First-principles data

KS$_{2}$SeSiTl (space group No. 12) | r²SCAN+rVV10 | average net Bader charge per K atom: 0.84 e | average net Bader charge per Tl atom: 0.58 e | average net Bader charge per Si atom: 2.57 e | average net Bader charge per Se atom: -1.19 e | average net Bader charge per S atom: -1.40 e
CuRuZr$_{4}$ (space group No. 65) | r2SCAN meta-GGA | average net Bader charge per Zr atom: 0.83 e | average net Bader charge per Ru atom: -1.94 e | average net Bader charge per Cu atom: -1.04 e
AlNi$_{2}$Zr (space group No. 225) | r2SCAN meta-GGA | average net Bader charge per Ni atom: -1.34 e | average net Bader charge per Zr atom: 1.53 e | average net Bader charge per Al atom: 1.15 e
CoNi$_{2}$S$_{3}$ (space group No. 156) | r2SCAN meta-GGA | average net Bader charge per Ni atom: 0.63 e | average net Bader charge per Co atom: 0.87 e | average net Bader charge per S atom: -0.71 e
BiAlTaO6 (space group P312) | r2SCAN meta-GGA | average net Bader charge per Bi atom: 2.30 e | average net Bader charge per Al atom: 2.59 e | average net Bader charge per Ta atom: 3.01 e | average net Bader charge per O atom: -1.32 e
cubic spinel Ge$_{3}$N$_{4}$ | r2SCAN meta-GGA | average net Bader charge per Ge atom: 2.17 e | average net Bader charge per N atom: -1.63 e
ScZr2Ni3 (space group P4/mmm) | r2SCAN meta-GGA | average net Bader charge per Sc atom: 1.49 e | average net Bader charge per Zr atom: 1.39 e | average net Bader charge per Ni atom: -1.43 e
MgHg4Te5 (space group I-4m2) | r²SCAN+rVV10 | average net Bader charge per Mg atom: 1.60 e | average net Bader charge per Hg atom: 0.17 e | average net Bader charge per Te atom: -0.46 e
RbPbLaBr6 (space group P-31c) | r²SCAN+rVV10 | average net Bader charge per Rb atom: 0.86 e | average net Bader charge per Pb atom: 1.22 e | average net Bader charge per La atom: 2.02 e | average net Bader charge per Br atom: -0.68 e
orthorhombic BaBr$_{2}$ (space group No. 62) | r²SCAN+rVV10 | average net Bader charge per Ba atom: 1.57 e | average net Bader charge per Br atom: -0.79 e
Ba8PtIn2 (space group C2/m) | r2SCAN meta-GGA | average net Bader charge per Ba atom: 0.84 e | average net Bader charge per Pt atom: -2.33 e | average net Bader charge per In atom: -2.18 e
Al$_{2}$Cu$_{4}$MgV (space group No. 123) | r2SCAN meta-GGA | average net Bader charge per Mg atom: 1.60 e | average net Bader charge per V atom: 0.97 e | average net Bader charge per Cu atom: -1.23 e | average net Bader charge per Al atom: 1.18 e
Sr2ZrTiO6 (space group I4/m) | r2SCAN meta-GGA | average net Bader charge per Sr atom: 1.62 e | average net Bader charge per Zr atom: 2.62 e | average net Bader charge per Ti atom: 2.36 e | average net Bader charge per O atom: -1.37 e
S$_{5}$TiU$_{2}$ (space group No. 62) | r2SCAN meta-GGA | average net Bader charge per U atom: 1.96 e | average net Bader charge per Ti atom: 1.79 e | average net Bader charge per S atom: -1.14 e
Ag$_{3}$Br$_{8}$CdNa$_{3}$ (space group No. 166) | r²SCAN+rVV10 | average net Bader charge per Na atom: 0.87 e | average net Bader charge per Ag atom: 0.54 e | average net Bader charge per Cd atom: 1.08 e | average net Bader charge per Br atom: -0.66 e
Sc$_{14}$YZr (space group No. 123) | r2SCAN meta-GGA | average net Bader charge per Zr atom: -2.95 e
Ba2Ir3Al9 (space group Cmcm) | r2SCAN meta-GGA | average net Bader charge per Ba atom: 1.04 e | average net Bader charge per Ir atom: -4.36 e | average net Bader charge per Al atom: 1.22 e
Cl$_{8}$H$_{2}$INa (space group No. 12) | r²SCAN+rVV10 | average net Bader charge per Na atom: 0.88 e | average net Bader charge per H atom: 0.36 e | average net Bader charge per I atom: 1.80 e | average net Bader charge per Cl atom: -0.42 e
C$_{16}$H$_{14}$Br$_{2}$N$_{2}$O$_{2}$ (space group No. 14) | r²SCAN+rVV10 | average net Bader charge per C atom: 0.22 e | average net Bader charge per H atom: 0.13 e | average net Bader charge per O atom: -1.26 e | average net Bader charge per N atom: -1.35 e | average net Bader charge per Br atom: -0.09 e
AgAl$_{6}$Ga$_{2}$ (space group No. 15) | r2SCAN meta-GGA | average net Bader charge per Ag atom: -1.47 e | average net Bader charge per Ga atom: -0.94 e | average net Bader charge per Al atom: 0.56 e
L10 AgSbTe$_{2}$ | r²SCAN+rVV10 | average net Bader charge per Ag atom: 0.23 e | average net Bader charge per Sb atom: 0.43 e | average net Bader charge per Te atom: -0.33 e
Fr$_{3}$KO$_{6}$Se$_{2}$ (space group No. 164) | r2SCAN meta-GGA | average net Bader charge per Fr atom: 0.88 e | average net Bader charge per K atom: 0.89 e | average net Bader charge per Se atom: 1.91 e | average net Bader charge per O atom: -1.22 e
Na$_{3}$PaSn$_{2}$Te$_{6}$ (space group No. 12) | r²SCAN+rVV10 | average net Bader charge per Na atom: 0.85 e | average net Bader charge per Pa atom: 1.90 e | average net Bader charge per Sn atom: 0.77 e | average net Bader charge per Te atom: -1.00 e
BaGa$_{2}$I$_{8}$ (space group No. 12) | r²SCAN+rVV10 | average net Bader charge per Ba atom: 1.55 e | average net Bader charge per Ga atom: 1.06 e | average net Bader charge per I atom: -0.46 e